1. Ag2ZnF8 [P2_1/c]: r²SCAN one-dimensional r.m.s. amplitude of vibration of silver atoms at 298 K 0.106 angstrom, one-dimensional r.m.s. amplitude of vibration of zinc atoms at 298 K 0.109 angstrom, one-dimensional r.m.s. amplitude of vibration of fluorine atoms at 298 K 0.142 angstrom
2. K2MnU3O11 [R-3c]: r2SCAN+U one-dimensional r.m.s. amplitude of vibration of potassium atoms at 298 K 0.116 angstrom, one-dimensional r.m.s. amplitude of vibration of manganese atoms at 298 K 0.087 angstrom, one-dimensional r.m.s. amplitude of vibration of uranium atoms at 298 K 0.064 angstrom, one-dimensional r.m.s. amplitude of vibration of oxygen atoms at 298 K 0.098 angstrom
3. BaIn2Te2S2 [Cccm]: r2SCAN+rVV10 one-dimensional r.m.s. amplitude of vibration of barium atoms at 298 K 0.136 angstrom, one-dimensional r.m.s. amplitude of vibration of indium atoms at 298 K 0.129 angstrom, one-dimensional r.m.s. amplitude of vibration of tellurium atoms at 298 K 0.129 angstrom, one-dimensional r.m.s. amplitude of vibration of sulfur atoms at 298 K 0.128 angstrom
4. Mg2SeBr2 [R-3m]: r2SCAN+rVV10 one-dimensional r.m.s. amplitude of vibration of magnesium atoms at 298 K 0.116 angstrom, one-dimensional r.m.s. amplitude of vibration of selenium atoms at 298 K 0.098 angstrom, one-dimensional r.m.s. amplitude of vibration of bromine atoms at 298 K 0.113 angstrom
5. Ba2IrO4 [I4_1/acd]: r²SCAN one-dimensional r.m.s. amplitude of vibration of barium atoms at 298 K 0.083 angstrom, one-dimensional r.m.s. amplitude of vibration of iridium atoms at 298 K 0.059 angstrom, one-dimensional r.m.s. amplitude of vibration of oxygen atoms at 298 K 0.102 angstrom
6. Sr2MnGe2O7 [P-421m]: r2SCAN+U one-dimensional r.m.s. amplitude of vibration of strontium atoms at 298 K 0.109 angstrom, one-dimensional r.m.s. amplitude of vibration of manganese atoms at 298 K 0.097 angstrom, one-dimensional r.m.s. amplitude of vibration of germanium atoms at 298 K 0.085 angstrom, one-dimensional r.m.s. amplitude of vibration of oxygen atoms at 298 K 0.125 angstrom
7. Ta3Se4 [P63/m]: r²SCAN one-dimensional r.m.s. amplitude of vibration of tantalum atoms at 298 K 0.068 angstrom, one-dimensional r.m.s. amplitude of vibration of selenium atoms at 298 K 0.073 angstrom
8. Ca2Cu2ZrS5 [C2/m]: r²SCAN one-dimensional r.m.s. amplitude of vibration of calcium atoms at 298 K 0.127 angstrom, one-dimensional r.m.s. amplitude of vibration of copper atoms at 298 K 0.113 angstrom, one-dimensional r.m.s. amplitude of vibration of zirconium atoms at 298 K 0.091 angstrom, one-dimensional r.m.s. amplitude of vibration of sulfur atoms at 298 K 0.094 angstrom